Calculated properties

SiO2(101) (α-cristobalite, 4.9 single silanols/nm²), band of the Mo-Cl stretch of Cl bonded to Mo (one mode per cell) at the reacting site after the step O-MoCl4* + AlEt3 → O-MoEtCl3* + AlEt2Cl (earlier: MoCl5 binds at O-H and loses Cl as HCl), 1.6 nm² surface cell by rev-vdW-DF2 (remark: such values missed their lab check in r2SCAN+rVV10; the product may have lower forms; less sure, as it couples to atoms that were held) -> harmonic frequency ω 407 cm-1
cubic boron nitride, pair made of a C dopant on a B site and a C dopant on a N site, charge 0, atom: C with 1 C at 1.50 Å and 3 N at 1.53 Å, part of the defect by r2SCAN ΔSCF (remark: such values missed their lab check) -> C 1s core-level binding energy shift relative to substitutional C on the N site in charge state -1 7.67 eV, initial-state C 1s binding-energy shift with respect to the C_N defect with charge -1 7.92 eV, C 1s XPS shift due to final-state effects (referenced to carbon substituting for nitrogen in the -1 charge state) -0.25 eV
an O vacancy with 2 La in place of 2 Hf beside it near the interface of monoclinic HfO2(001) on amorphous SiO2, 0.2 Å into the monoclinic HfO2 from interface 1 by HISS (remark: one site in one model; the defect moves or rebonds away from this site; the same calculation in HSE06 missed its lab check) -> 0/-2 transition energy with respect to the valence-band top of monoclinic HfO2 5.26 eV
4H-SiC(000-1) with each top C singly capped by H, 9.2 H per nm² of which are replaced by Cl, 0.98 nm² supercell by r2SCAN+rVV10 (remark: a rebuilt layer, which a real surface needn't reach; on the hexagonally stacked one of this polytype's two terraces) -> mean net atomic charge (Bader) before modification, surface Si that gains 1 added Cl neighbors 2.91 e, mean Bader charge of surface Si bonded to 1 added Cl, after modification 2.91 e, average initial length of the Si–C back bonds left unbroken by the modification, for surface Si atoms that bond to 1 added Cl 1.873 Å, mean bond distance from surface Si carrying 1 added Cl to its back-bonded C neighbours, intact bonds, after modification 1.883 Å
reaction Si2H6(a) + F(a) → SiH3SiH2(a) + HF(a) on Si-terminated (112) tetragonal MoSi2 precovered to 14.5 F per nm², supercell area of 1.24 nm² by optB88-vdW//rev-vdW-DF2 (remark: not checked against measurements; the surface itself rearranges; the layer rearranges into a lower form than its reference; an adsorbed state may be short-lived; the layer rearranges into a higher form than its reference, and a lower one may exist; the layer has a lower arrangement that the search missed; may include a further rebuilding of the surface) -> reaction energy for separately adsorbed reactants and products 1.36 eV
fluorinated Y2O3(111) surface of the bixbyite phase at a F coverage of 3.1 nm⁻², reaction Y* + 3 F* + TMEDA(g) → Y vacancy + YF3(TMEDA)(g) (TMEDA = tetramethylethylenediamine) at a top Y atom (originally bonded to 3 O and 3 F), 1.94 nm² supercell by HSE06-D3(BJ)//r2SCAN+rVV10 (remark: not checked against measurements) -> ΔE_rxn per atom removed (overall reaction) 6.33 eV
TeO2 (amorphous), reaction Te-O + NH3 → Te-NH2 + H-O of one molecule with one Te-O bond, attack on the Te of an TeO4 unit at one 1.95 Å bond chosen for a low saddle point, leaving O shared by 2 Te with a bridging angle of 134° by transition-state theory on r2SCAN+rVV10 (remark: not checked against measurements; a learned potential made the glass; leaves out any barrier to the bond's final parting; no tunnelling or back reaction) -> log10 of the pre-exponential factor in s⁻¹ at 25 °C, including the zero-point contribution 15.3, common logarithm of the rate constant in s⁻¹ at T = 400 °C, given a molecule neighboring the bond 9.9, common logarithm of the rate per bond in s⁻¹ at sorption equilibrium with 1 bar of gas at 400 °C 0.4, log10 of the pre-exponential factor in s⁻¹ at 400 °C, including the zero-point contribution 14.2, common logarithm of the rate constant in s⁻¹ at T = 900 °C, given a molecule neighboring the bond 11.4, common logarithm of the rate per bond in s⁻¹ at sorption equilibrium with 1 bar of gas at 900 °C 2.5
wurtzite gallium nitride [P63mc, No. 186], pair made of a Fe dopant on a Ga site and a Sn dopant on a Ga site, charge 0, spin 2, about Cs symmetry, nucleus: Sn with 4 N at 2.00 to 2.07 Å, part of the defect, 3.25 Å from the atom with the most spin by DD-PBE0 on HSE06 geometries (remark: the isotropic part lacks core polarization) -> isotropic ¹¹⁹Sn hyperfine coupling constant A_iso 10.7 MHz, axial component b of the tin-119 hyperfine tensor (A∥ = A_iso + 2b) -0.83 MHz
zincblende Si0.5Ge0.5 [F-43m, No. 216], pair made of a B dopant on a Ge site and a P dopant on a Ge site, an ordered alloy, charge 0, Cs symmetry, local vibrational mode: the 6th highest of 10, mostly of atoms other than the defect's B and P, in a phonon gap by r2SCAN -> squared amplitude of the normalized mass-weighted eigenvector on a Si atom 2.10 Å from the defect B, largest of 3 such values 0.37, kinetic energy distribution (KED) fraction for one silicon atom 2.12 Å from the defect's boron 0.10, kinetic energy distribution (KED) fraction for one silicon atom 2.39 Å from the defect's phosphorus 0.07, higher of the kinetic energy distribution (KED) fractions for the 2 silicon atoms 2.36 Å from the defect's phosphorus 0.05, kinetic energy fraction of the mode localized on the smaller contributor of the 2 Si neighbors at 2.36 Å from the defect P 0.05, 2nd largest fractional contribution to the mode kinetic energy among the 3 Si neighbours 2.10 Å away from the B of the defect 0.03
Ta at the Σ5 (310)[001] symmetric tilt grain boundary in fcc Ir, one solute atom per 0.94 nm² by PBEsol (remark: the same calculation in r2SCAN missed its lab check) -> min E_seg vs. substitutional solute in bulk Ir (E_seg < 0: segregation favored) -0.33 eV
adsorbed Cu monomer on Al(111) stretched biaxially by 3% by RPBE (remark: not checked against measurements) -> hopping barrier along the easiest diffusion direction 0.034 eV, adatom–substrate atom exchange barrier 0.189 eV
zincblende ZnS with 4.17% Cd cation substitution, fully relaxed Zn46Cd2S48 supercell, one special quasi-random structure by PBEsol (remark: not checked against measurements) -> energy relative to the wurtzite phase -5.3 meV per formula unit
encounter complex for gas-phase conversion of NbH2Cl3 and BH3 into NbH3Cl2 and BH2Cl by ligand exchange, singlet state by PW6B95-D3(BJ)//ωB97X-D3(BJ) (remark: not checked against measurements) -> H(298 K) − ΣH(free reactants, 298 K) -176.7 kJ mol⁻¹
Pb2ZrTiO6 [R3m], Cu on Ti's site by HSE06 (remark: this method missed its lab check) -> highest stable charge q 1 e, lower end of the stable charge-state range -3 e
bixbyite indium oxide [Ia-3, No. 206], pair made of a Mg dopant on an In site and a Mg dopant on an In site, charge -1, spin 1/2, on the In site with 6 O at a mean 2.18 Å and the In site with 6 O at a mean 2.19 Å, about C1 symmetry, nucleus: O with 2 Mg at 2.10 to 2.26 Å and 1 In at 2.27 Å, with the most spin by PBEsol on HSE06 geometries (remark: this charge is never the stable one) -> Fermi contact hyperfine coupling a_iso of ¹⁷O -26.5 MHz, ¹⁷O dipolar hyperfine coupling T (A∥ = a_iso + 2T) -87.9 MHz, ¹⁷O quadrupolar coupling constant CQ -10.5 MHz, atomic spin population (Voronoi partitioning) 0.603 electrons
Ru(hfac)2(CO)2 adsorbed on Ru(0001) precovered with 3.8 CO per nm², 1.59 nm² cell, hfac: hexafluoroacetylacetonate by rev-vdW-DF2 (remark: this method missed its lab check on clean surfaces) -> energy of adsorption (negative = exothermic) -2.95 eV, ΔΔE_ads vs. clean surface (positive = weaker binding) 0.40 eV
short-circuited TiN(111)/Hf0.5Zr0.5O2(001)/TiN(111) capacitor with a polar Pca2_1 film and N-terminated electrodes, 4 cation planes thick, ordered alloy, rock-salt TiN strained to fit the film, abrupt single-domain model, polarization counted from cubic fluorite, polarity named as it started, at the interface that the polarization points toward by r2SCAN+rVV10 (remark: not checked against measurements; the film didn't stay uniform, so its phase and any polarization are only the starting ones; an electrode reconstructed; the film reconstructed here) -> 2D density of O(film)···Ti(electrode) close contacts 1.3 per nm², minimum O(film)–Ti(electrode) interatomic distance d_min 2.05 Å, mean contact distance between the film's oxygen and the electrode's titanium atoms 2.05 Å, 2D density of Hf(film)···N(electrode) close contacts 6.3 per nm², minimum Hf(film)–N(electrode) interatomic distance d_min 2.23 Å, mean contact distance between the film's hafnium and the electrode's nitrogen atoms 2.52 Å
Ta3N5 [Cmcm], vanadium (V, which isn't a vacancy) on Ta's site, on the 8f site with 6 N neighbours at a mean 2.09 Å, with chemical potentials relative to the elements of -1.69 eV for V and -1.68 eV for Ta by r2SCAN with HSE06 band edges (remark: not checked against measurements) -> midgap formation energy 1.67 eV
single Ti adatom on graphene with its in-plane lattice constant expanded by 1.5% in both directions by rev-vdW-DF2 (remark: the same calculation in r2SCAN+rVV10 missed its lab check on barriers; a closer site of lower spin may have been missed) -> hopping barrier along the easiest diffusion direction 0.542 eV
layered perovskite Sr4Ti3O10 (Ruddlesden-Popper type) with Hf occupying 2 of the Ti sites in every 2 formula units, lowest-energy ordering found, relaxed to zero stress, SG P21/c, in-plane axes of the ideal Ruddlesden-Popper cell labeled a ≤ b by PBEsol (remark: not checked against measurements; the Ruddlesden-Popper cell can't hold tilts that may lower it) -> cell parameter a 3.943 Å, b-axis length 3.943 Å, unit cell parameter c 28.398 Å, Vf.u. 220.77 Å³, average bond angle at the anions bridging octahedra 168.0 deg, maximum deviation of the cell angles from 90° 0.1 deg
amorphous oxide with a metal composition of In:Ga:Zn = 2:1:2, In atom (bonded to 5 O; to 6 O without the defect; 3.45 Å from the defect) at interstitial H (charge -1; as a hydroxyl; nearest metals Zn at 2.5 Å, In at 2.8 Å, In at 3.0 Å, In at 3.1 Å and Zn at 3.2 Å) by HSE06 on r2SCAN geometries (remark: such values missed their lab check, which had only other elements; a learned potential made the glass; metals trap two of the electrons, and in HSE06 such forms are almost never as stable as charge +1) -> indium-115 quadrupolar coupling C_Q 171 MHz
an extra He atom in amorphous Ti37Al27C36, mean over cells, without zero-point energy by PBEsol on rescaled r2SCAN geometries (remark: not checked against measurements; a site's energy may be too low, if the glass itself settled; a cell of the glass isn't fully settled; the settled glass's own saddles weren't calculated, which makes the barrier unsure; a most stable site has a host atom moved to another place, and a lower one may have been missed; for H in metallic glasses such barriers are mostly above the measured ones; a learned potential made the glass) -> diffusivity activation energy (Ea) 1.30 eV
rhodium [Fm-3m, No. 225], kink in a step parallel to the [011] direction on the (100) facet, unreconstructed, from vicinal (29 -5 3), kink spacing 10.7 Å, terrace width 9.7 Å, averaged over Rh atoms with coordination number 10 (cutoff 3.20 Å) by PBEsol -> z − z_bulk (z along the outward normal of the vicinal surface) 0.04 Å, average relative bond-length change Δd/d_bulk -0.4 %, occupied d-band center relative to the Fermi level -2.75 eV
gas-phase protolysis Ti(N(CH3)2)4 + (CH3)2NNH2 → Ti(CH3N(CH3)NH)(N(CH3)2)3 + HN(CH3)2 by transition-state theory with Eckart tunneling on PBE0-D3(BJ)//ωB97X-D3(BJ) (remark: the same calculation in ωB97M-V missed its lab check on rates) -> log10 of the high-pressure-limit rate constant (cm³ molecule⁻¹ s⁻¹) at 100 °C -21.8, log10 of the high-pressure-limit rate constant (cm³ molecule⁻¹ s⁻¹) at 200 °C -20.8, log10 of the high-pressure-limit rate constant (cm³ molecule⁻¹ s⁻¹) at 300 °C -20.1, log10 of the high-pressure-limit rate constant (cm³ molecule⁻¹ s⁻¹) at 400 °C -19.5